First-principles data

Sr2CdSb2 (Cmc21), +1% uniaxial strain along [001] by DFT-HSE06 → a 4.760 Å, lattice constant b 17.89 Å, lattice parameter c 8.046 Å, crystal density 5.149 g/cm3, ⟨d_NN⟩ 3.070 Å, minimum distance from Sb to its nearest neighbors 2.869 Å
K2PbZrTe4 (P2/m) by DFT-r2SCAN → a 7.932 Å, lattice constant b 4.427 Å, lattice parameter c 8.450 Å, crystal density 5.184 g/cm3, ⟨d_NN⟩ 3.125 Å, angle β between the conventional lattice vectors a and c 106.7 °
FeSi-type RuSi (P213, cubic), +0.5% uniaxial strain parallel to [110] by SOGGA11 → strain energy E_s 0.231 meV/atom, uniaxial normal stress (compression negative) 1.201 GPa
yttrium platinum telluride (Y2PtTe) (R3m, rhombohedral) by OFR2 → density of states within about 0.2 eV of the Fermi energy 0.324 states/eV per atom, mean magnitude of the group velocity on the Fermi surface 3.273 10⁵ m/s
lutetium fluoride (LuF3) (P-3m1, trigonal) by DFT-PBEsol (remark: doubtful: two programs disagree under PBEsol) → ω_max(Γ) of the simulation cell 443.1 cm^-1
zinc copper germanide (Zn2Cu3Ge) (R-3m, rhombohedral) by PET-OMat-S (machine-learned potential) → G_Hill 39.78 GPa, E_VRH 106.0 GPa, elastic constant C11 147.8 GPa, elastic constant C12 79.08 GPa, elastic constant C13 75.49 GPa, elastic constant C33 203.5 GPa
ordered Ge0.5Si0.5C (R3m, rhombohedral) by DFT-PBEsol → volume per atom 11 Å3/atom
Mg2Sn2GeO8 (C2, monoclinic) by DFT-HSE06 → theoretical E_g 4.4 eV